CsRb₃K₂As₂ (P3m1), Sr on the Cs site, 1/4 substitution | r²SCAN | substitution energy E_sub -0.2 eV
Cu₁₁Sb₃ (Pm), Co on the Cu site (site 6 of 6), 1/22 substitution | SCAN+rVV10 (remark: doubtful: it includes the strain energy of another functional's geometry) | substitution energy E_sub 0.3 eV
Mg₃La₄Ge (P4/mmm), Cd on the Mg site (14-fold site), 1/12 substitution | r²SCAN | substitution energy E_sub -0.5 eV
Hf₆InSb (Pm3̄), Pb on the Sb site, 1/4 substitution | AM05 (remark: doubtful: it includes the strain energy of another functional's geometry) | substitution energy E_sub 1.0 eV
Ba₂In₃Ga₄Sn (C222), Zn on the Ga site (site 2 of 3), 1/12 substitution | GGA-PBEsol | substitution energy E_sub 0.2 eV
Pb2STe (Pmc21), Bi substituting for Pb (6-fold site), 1 in 16 | DFT-LDA (remark: doubtful: it includes the strain energy of another functional's geometry) | substitution energy E_sub 0.8 eV
Ti4N3 (Cmmm), Sn substituting for Ti (5-fold site), 1 in 16 | BEEF-vdW (remark: doubtful: it includes the strain energy of another functional's geometry) | substitution energy E_sub 5.7 eV
La₂Au₃AgSi₄ (P4̄m2), In on the Au site (5-fold site), 1/12 substitution | r2SCAN+SOC (remark: doubtful: it includes the strain energy of another functional's geometry) | substitution energy E_sub 1.5 eV
RbKNaSb (P3̄m1), As on the Sb site, 1/8 substitution | PET-OMAD-S (machine-learned potential) | substitution energy E_sub 0.4 eV
hexagonal Ti₃Sn, Pb on the Sn site, 1/6 substitution | r²SCAN | substitution energy E_sub 0.8 eV
Ni2Si3 (P63/mmc), Al substituting for Ni, 1 in 12 | r2SCAN+rVV10 | substitution energy E_sub 1.9 eV
AgCu2Ga2 (P4/mbm), Zn substituting for Cu, 1 in 12 | GGA-PBEsol | substitution energy E_sub 0.5 eV
Y₂Co₁₂P₇ (P6̄), Ta on the Y site (15-fold site), 1/4 substitution | r2SCAN+rVV10 (remark: doubtful: it includes the strain energy of another functional's geometry) | substitution energy E_sub 1.8 eV
Sn₂Mo₂S₇Te (Cm), Ta on the Mo site, 1/6 substitution | r²SCAN | substitution energy E_sub -1.3 eV
hcp Co (P63/mmc), Cr substituting for Co, 1 in 36 | MACE-MPA-0 (machine-learned potential) | substitution energy E_sub 0.4 eV
titania-II (Pbcn), Ca on the Ti site, 1/8 substitution | MACE-MPA-0 (machine-learned potential) | substitution energy E_sub 4.2 eV
WAl₁₂ (Im3̄), Zn on the Al site, 1/24 substitution | AM05 (remark: doubtful: it includes the strain energy of another functional's geometry) | substitution energy E_sub 0.4 eV
WMo₂Cr (P4mm), Ta on the W site, 1/8 substitution | r2SCAN+SOC | substitution energy E_sub -0.5 eV
pentaniobium trisilicide (Fmmm), Sr on the Nb site (site 1 of 3), 1/20 substitution | SevenNet-0 (machine-learned potential) | substitution energy E_sub 4.1 eV
Mg4Au5Cu (P4/mmm), Cd substituting for Mg (8-fold site), 1 in 16 | MS-PBEl (remark: doubtful: it includes the strain energy of another functional's geometry) | substitution energy E_sub 0.9 eV
L12 CoPt₃, Zr on the Pt site, 1/24 substitution | HSE (remark: doubtful: it includes the strain energy of another functional's geometry) | substitution energy E_sub -2.3 eV
Ti₃Si (Cmcm), As on the Si site, 1/8 substitution | r2SCAN+SOC (remark: doubtful: it includes the strain energy of another functional's geometry) | substitution energy E_sub -0.6 eV
RuIrO₄ (Cmmm), Cl on the O site (next to 2 Ir and 1 Ru), 1/16 substitution | r2SCAN+D3(BJ)-ATM | substitution energy E_sub 2.8 eV
wurtzite-derived magnesium germanium nitride, Si on the N site (site 2 of 2), 1/16 substitution | rMS-RPBEl | substitution energy E_sub 4.6 eV